| crystal | space group | system | method | remark | formation energy [eV] |
|---|---|---|---|---|---|
| ScGaN2 | R-3m | neutral N vacancy, 28-atom supercell under +1% (0001) biaxial strain ({111} of the parent cubic lattice), pure-element chemical potentials | SevenNet-l3i5 (machine-learned potential) | - | 2.76 |
| GeSi3 | R3m | neutral Si vacancy (next to 3 Ge and 1 Si), 28-atom cell, Si-rich | PBEsol | doubtful: it includes the strain energy of another functional's geometry | 3.12 |
| Mg6GaSb | Pmm2 | neutral Mg-on-Sb antisite, 32-atom supercell, elemental reference states | optB88-vdW | doubtful: it includes the strain energy of another functional's geometry | 0.45 |
| Hf2Sn2S3Se5 | Pm | neutral S vacancy (site 2 of 3), 24-atom supercell, elemental reference states | r2SCAN | doubtful: it includes the strain energy of another functional's geometry | 1.87 |
| WPCl | - | neutral P-on-Cl antisite in a sheet, 36-atom supercell, elemental reference states | LDA | doubtful: it includes the strain energy of another functional's geometry | 1.74 |
| HfNbS4 | P-3m1 | neutral S vacancy (next to 3 Nb), 24-atom supercell, elemental reference states | optB88-vdW | doubtful: it includes the strain energy of another functional's geometry | 2.86 |
| Ta6InPb | Pm-3 | neutral In-on-Pb antisite, 32-atom cell, from the pure elements | PBE | - | -0.59 |
| Mg3ZnO4 | C2/m | neutral Mg vacancy (site 1 of 2), 32-atom supercell, elemental reference states | PBEsol | - | 7.57 |
| K4NaCl5 | Immm | neutral K vacancy (site 2 of 2), 30-atom supercell, elemental reference states | MACE-MPA-0 (machine-learned potential) | - | 3.36 |
| Al4N3P | Pm | neutral Al vacancy (site 4 of 4), under +1.5% of biaxial strain in the (001) plane (on the ordered crystal's own axes), 32-atom cell, from the pure elements | PBE | - | 6.16 |
| LiTi2O4 | I41/amd | neutral O self-interstitial, 28-atom supercell, elemental reference states | SevenNet-l3i5 (machine-learned potential) | - | -0.87 |
| CaAg | Cmcm | neutral Ca vacancy, 24-atom cell, Ca-rich | SevenNet-0 (machine-learned potential) | - | 1.64 |
| Hf3SnO8 | P-43m | neutral Cu interstitial, 24-atom supercell, elemental reference states | LAK | doubtful: it includes the strain energy of another functional's geometry | 5.69 |
| GaAlAs2 | R3m | neutral Al vacancy (site 1 of 2), 32-atom cell, from the pure elements | PBE | doubtful | 3.62 |
| HfZrC2 | P4/mmm | neutral Zr-on-Hf antisite, 32-atom supercell, elemental reference states | LAK | doubtful: it includes the strain energy of another functional's geometry | 0.30 |
| Ga2AlN3 | Cm | neutral Al-on-Ga antisite (site 3 of 4), 24-atom cell, from the pure elements | PBE | doubtful: it includes the strain energy of another functional's geometry | -2.10 |